First-principles data

crystal & symmetry & theory & result \\
\hline
TlGdTe2 & R-3m & r2SCAN+rVV10 & 5s-projected electron count per Te site in the occupied bands 1.7; occupied Te 5s band centre relative to the VBM -11.10 eV; 5p-projected electron count per Te site in the occupied bands 4.5; occupied Te 5p band centre relative to the VBM -2.57 eV \\
monoclinic MgV$_{4}$O$_{8}$ & C2, no. 5 & r2SCAN+U & 3d-projected electron count per V site in the occupied bands 3.0; occupied V 3d band centre relative to the VBM -3.29 eV; 2p-projected electron count per O site in the occupied bands 5.0; occupied O 2p band centre relative to the VBM -4.48 eV \\
YbCmSe3 & Cmcm & r2SCAN+rVV10 & 5d-projected electron count per Yb site in the occupied bands 1.9; 4f-projected electron count per Yb site in the occupied bands 13.4; occupied Yb 4f band center relative to the Fermi level -1.36 eV; occupation number n_6d per Cm atom 1.9; occupation number n_5f per Cm atom 7.1; occupied Cm 5f band center relative to the Fermi level -2.82 eV \\
BiNpBr6 & C2/m & r2SCAN+rVV10 & 6s-projected electron count per Bi site in the occupied bands 2.0; occupied Bi 6s band centre relative to the VBM -10.90 eV; 6p-projected electron count per Bi site in the occupied bands 2.0; 6d-projected electron count per Np site in the occupied bands 1.7; 5f-projected electron count per Np site in the occupied bands 4.2; occupied Np 5f band centre relative to the VBM -0.33 eV \\
hexagonal Cm(CO$_{3}$)F & P$\bar{6}$2m, no. 189 & r²SCAN & occupation number n_6d per Cm atom 1.0; occupied Cm 6d band center relative to the VBM -4.40 eV; occupation number n_5f per Cm atom 7.1; occupied Cm 5f band center relative to the VBM -0.94 eV; 2p-projected electron count per C site in the occupied bands 1.4; occupied C 2p band centre relative to the VBM -6.22 eV \\
rhombohedral Rb$_{2}$BaOsO$_{6}$ & R$\bar{3}$, no. 148 & r²SCAN & 4p-projected electron count per Rb site in the occupied bands 6.0; occupied Rb 4p band centre relative to the VBM -9.42 eV; 5p-projected electron count per Ba site in the occupied bands 5.8; occupied Ba 5p band centre relative to the VBM -10.47 eV; 5d-projected electron count per Os site in the occupied bands 4.6; occupied Os 5d band centre relative to the VBM -5.28 eV \\
monoclinic Li$_{11}$GeAs$_{5}$ & Cm, no. 8 & r²SCAN & 4s-projected electron count per Ge site in the occupied bands 1.4; occupied Ge 4s band center relative to the Fermi level -9.24 eV; 4p-projected electron count per Ge site in the occupied bands 2.4; 4s-projected electron count per As site in the occupied bands 1.7; occupied As 4s band center relative to the Fermi level -10.18 eV; 4p-projected electron count per As site in the occupied bands 4.6 \\
RhBr2Cl & Fddd & r2SCAN+rVV10 & 4d-projected electron count per Rh site in the occupied bands 7.8; occupied Rh 4d band centre relative to the VBM -2.18 eV; 4p-projected electron count per Br site in the occupied bands 5.2; occupied Br 4p band centre relative to the VBM -2.72 eV; 3p-projected electron count per Cl site in the occupied bands 5.3; occupied Cl 3p band centre relative to the VBM -3.23 eV \\
CsRbAs & Pmma & r2SCAN+rVV10 & 5p-projected electron count per Cs site in the occupied bands 6.0; occupied Cs 5p band center relative to the Fermi level -9.90 eV; 4p-projected electron count per Rb site in the occupied bands 6.0; occupied Rb 4p band center relative to the Fermi level -12.79 eV; 4s-projected electron count per As site in the occupied bands 1.8; occupied As 4s band center relative to the Fermi level -9.46 eV \\
orthorhombic SrIrPdAl$_{5}$ & Imm2, no. 44 & r²SCAN & 5d-projected electron count per Ir site in the occupied bands 8.3; occupied Ir 5d band center relative to the Fermi level -3.21 eV; 4d-projected electron count per Pd site in the occupied bands 9.3; occupied Pd 4d band center relative to the Fermi level -4.23 eV; 3p-projected electron count per Al site in the occupied bands 2.2; occupied Al 3p band center relative to the Fermi level -3.30 eV \\
tetragonal Mn$_{2}$Ni$_{4}$GaAl & P4/mmm, no. 123 & r²SCAN & 3d-projected electron count per Mn site in the occupied bands 5.6; occupied Mn 3d band center relative to the Fermi level -3.02 eV; 3d-projected electron count per Ni site in the occupied bands 8.9; occupied Ni 3d band center relative to the Fermi level -2.54 eV; 4s-projected electron count per Ga site in the occupied bands 1.3; occupied Ga 4s band center relative to the Fermi level -7.79 eV \\
triclinic Mn$_{22}$GeC$_{6}$ & P$\bar{1}$, no. 2 & r²SCAN & 3d-projected electron count per Mn site in the occupied bands 5.7; occupied Mn 3d band center relative to the Fermi level -2.91 eV; 4s-projected electron count per Ge site in the occupied bands 1.5; occupied Ge 4s band center relative to the Fermi level -9.92 eV; 4p-projected electron count per Ge site in the occupied bands 3.4; occupied Ge 4p band center relative to the Fermi level -4.30 eV \\
cubic Mg$_{3}$V$_{2}$Al$_{18}$ & Fd$\bar{3}$m, no. 227 & r²SCAN & 3d-projected electron count per V site in the occupied bands 4.3; occupied V 3d band center relative to the Fermi level -1.94 eV; 3p-projected electron count per Al site in the occupied bands 2.3; occupied Al 3p band center relative to the Fermi level -4.13 eV \\
orthorhombic Sr$_{4}$BiSbN & Cmcm, no. 63 & r2SCAN+rVV10 & 5p-projected electron count per Sb site in the occupied bands 4.8; occupied Sb 5p band center relative to the Fermi level -0.83 eV; 2p-projected electron count per N site in the occupied bands 4.7; occupied N 2p band center relative to the Fermi level -1.00 eV \\
LaRh2Cu2B & Cmm2 & r²SCAN & 3d-projected electron count per Cu site in the occupied bands 9.7; occupied Cu 3d band center relative to the Fermi level -3.09 eV; 2p-projected electron count per B site in the occupied bands 2.5; occupied B 2p band center relative to the Fermi level -4.31 eV \\
orthorhombic Ca$_{11}$AlP$_{9}$ & Iba2, no. 45 & r²SCAN & 3p-projected electron count per Al site in the occupied bands 2.0; 3p-projected electron count per P site in the occupied bands 4.7; occupied P 3p band centre relative to the VBM -1.69 eV \\
BaCuPdF6 & C2 & r2SCAN+U & 2p-projected electron count per F site in the occupied bands 5.7; occupied F 2p band centre relative to the VBM -3.57 eV \\
Ba4IrAu & I4/mcm & r²SCAN & 5p-projected electron count per Ba site in the occupied bands 6.0; occupied Ba 5p band center relative to the Fermi level -14.20 eV; 5d-projected electron count per Ir site in the occupied bands 8.9; occupied Ir 5d band center relative to the Fermi level -1.77 eV; 5d-projected electron count per Au site in the occupied bands 9.8; occupied Au 5d band center relative to the Fermi level -4.73 eV \\
monoclinic C$_{10}$H$_{10}$ClNO$_{4}$ & P2$_{1}$/m, no. 11 & r2SCAN+rVV10 & 2p-projected electron count per N site in the occupied bands 3.9; occupied N 2p band centre relative to the VBM -7.27 eV; 3p-projected electron count per Cl site in the occupied bands 5.1; occupied Cl 3p band centre relative to the VBM -2.55 eV \\
orthorhombic PdPtGe$_{2}$ & Pmn2$_{1}$, no. 31 & r²SCAN & 4d-projected electron count per Pd site in the occupied bands 9.2; occupied Pd 4d band center relative to the Fermi level -4.06 eV; 5d-projected electron count per Pt site in the occupied bands 8.9; occupied Pt 5d band center relative to the Fermi level -4.28 eV; 4s-projected electron count per Ge site in the occupied bands 1.5; occupied Ge 4s band center relative to the Fermi level -9.19 eV \\
HfZrSbAs & P63mc & r²SCAN & 5d-projected electron count per Hf site in the occupied bands 3.1; occupied Hf 5d band center relative to the Fermi level -3.05 eV; 4d-projected electron count per Zr site in the occupied bands 3.2; occupied Zr 4d band center relative to the Fermi level -2.75 eV; 5s-projected electron count per Sb site in the occupied bands 1.5; occupied Sb 5s band center relative to the Fermi level -9.97 eV \\
Ba8RhPt2In & P2/m & r²SCAN & 5s-projected electron count per In site in the occupied bands 1.7; occupied In 5s band center relative to the Fermi level -5.08 eV; 5p-projected electron count per In site in the occupied bands 3.1; occupied In 5p band center relative to the Fermi level -0.76 eV \\
tetragonal LaCuAl$_{3}$ & I$\bar{4}$m2, no. 119 & r²SCAN & 5d-projected electron count per La site in the occupied bands 2.3; occupied La 5d band center relative to the Fermi level -2.02 eV; 4f-projected electron count per La site in the occupied bands 0.1; occupied La 4f band center relative to the Fermi level -1.64 eV; 3d-projected electron count per Cu site in the occupied bands 9.7; occupied Cu 3d band center relative to the Fermi level -3.16 eV \\
BaNb2O3(PO4)2 & R-3c & r²SCAN & 5p-projected electron count per Ba site in the occupied bands 6.0; occupied Ba 5p band centre relative to the VBM -10.15 eV; 4d-projected electron count per Nb site in the occupied bands 2.5; occupied Nb 4d band centre relative to the VBM -4.03 eV; 3p-projected electron count per P site in the occupied bands 1.0; occupied P 3p band centre relative to the VBM -4.88 eV \\
monoclinic LaAgAl$_{4}$ & C2/m, no. 12 & r²SCAN & 5d-projected electron count per La site in the occupied bands 2.3; occupied La 5d band center relative to the Fermi level -2.27 eV; 4f-projected electron count per La site in the occupied bands 0.2; occupied La 4f band center relative to the Fermi level -1.52 eV; 4d-projected electron count per Ag site in the occupied bands 9.7; occupied Ag 4d band center relative to the Fermi level -6.18 eV \\
orthorhombic Y$_{2}$FeNi & Amm2, no. 38 & r²SCAN & 4d-projected electron count per Y site in the occupied bands 2.1; occupied Y 4d band center relative to the Fermi level -1.75 eV; 3d-projected electron count per Fe site in the occupied bands 6.7; occupied Fe 3d band center relative to the Fermi level -2.71 eV; 3d-projected electron count per Ni site in the occupied bands 8.8; occupied Ni 3d band center relative to the Fermi level -2.14 eV \\
rhombohedral TlRh(CO$_{3}$)$_{2}$ & R$\bar{3}$, no. 148 & r²SCAN & 2p-projected electron count per C site in the occupied bands 1.4; occupied C 2p band centre relative to the VBM -7.39 eV; 2p-projected electron count per O site in the occupied bands 4.7; occupied O 2p band centre relative to the VBM -4.67 eV \\
tetragonal Ca$_{4}$PdAu$_{3}$ & I4/mmm, no. 139 & r²SCAN & 4d-projected electron count per Pd site in the occupied bands 9.7; occupied Pd 4d band center relative to the Fermi level -2.72 eV; 5d-projected electron count per Au site in the occupied bands 9.8; occupied Au 5d band center relative to the Fermi level -4.83 eV \\
Pd5In2Al & Pbam & r²SCAN & 4d-projected electron count per Pd site in the occupied bands 9.4; occupied Pd 4d band center relative to the Fermi level -3.22 eV; 5s-projected electron count per In site in the occupied bands 1.1; occupied In 5s band center relative to the Fermi level -6.46 eV; 5p-projected electron count per In site in the occupied bands 2.0; occupied In 5p band center relative to the Fermi level -3.89 eV \\
In(IO3)3 & R-3 & r2SCAN+rVV10 & 5s-projected electron count per In site in the occupied bands 0.5; occupied In 5s band centre relative to the VBM -5.44 eV; 5p-projected electron count per In site in the occupied bands 0.8; occupied In 5p band centre relative to the VBM -3.80 eV; 5p-projected electron count per I site in the occupied bands 2.2; occupied I 5p band centre relative to the VBM -4.81 eV \\
orthorhombic MgV$_{2}$O$_{5}$ & Cmcm, no. 63 & r2SCAN+U & 3d-projected electron count per V site in the occupied bands 3.0; occupied V 3d band centre relative to the VBM -3.52 eV; 2p-projected electron count per O site in the occupied bands 5.0; occupied O 2p band centre relative to the VBM -4.00 eV \\
triclinic NdBO$_{3}$ (neodymium orthoborate) & P$\bar{1}$, no. 2 & r²SCAN & 5d-projected electron count per Nd site in the occupied bands 1.1; occupied Nd 5d band centre relative to the VBM -2.93 eV; 2p-projected electron count per B site in the occupied bands 1.0; occupied B 2p band centre relative to the VBM -4.11 eV; 2p-projected electron count per O site in the occupied bands 4.9; occupied O 2p band centre relative to the VBM -2.43 eV \\